First-principles data

1. hexagonal CaCdGeP2 [P63mc], uniaxially strained by -1% along [11-20]: SevenNet-l3i5 (machine-learned potential) (remark: without LO-TO splitting) highest optical phonon frequency at Γ 268 cm-1
2. tetragonal NaLaZr2O6 [I-42m]: rev-vdW-DF2 (remark: doubtful: it includes the strain energy of another functional's geometry) E_form -3.39 eV per atom
3. tetragonal Fe7Co4Pt3 [P4/mmm], constrained to the Fe7Co4Mn3 lattice: PBE magnetic moment per atom 1.95 Bohr magnetons per atom
4. Sn2GeSi [P-4m2], -1% biaxial strain in the (001) plane: PBEsol unit-cell edge length a 4.242 Å, unit-cell edge length c 6.098 Å, ρ 5.118 g cm⁻³, mean NN distance 2.604 Å, minimum first-shell distance around Si 2.596 Å, longest Si bond length in the first coordination shell 2.596 Å
5. wurtzite GaN [P63mc]: PBE lowest Γ-point phonon frequency excluding acoustic modes (imaginary reported as negative) 137.5 cm-1, average electronic part of the relative permittivity 6.002, mean long-wavelength refractive index 2.450 [measured: electronic permittivity = 5.35, refractive index = 2.4 (wurtzite, at 555 nm, 300 K)]
6. hexagonal ordered W0.25Mo0.75N [P-6m2]: r2SCAN+rVV10 calculated VBM–CBM gap 0.00 eV
7. hexagonal HfSiC2 [P63mc]: PBEsol electron band mass 0.48 m₀
8. hexagonal WSe2 [P63/mmc], constrained to the WS2 lattice: optB88-vdW calculated VBM–CBM gap 0.73 eV [measured: WSe2 (P63/mmc): band gap = 1.2 eV (n-type)]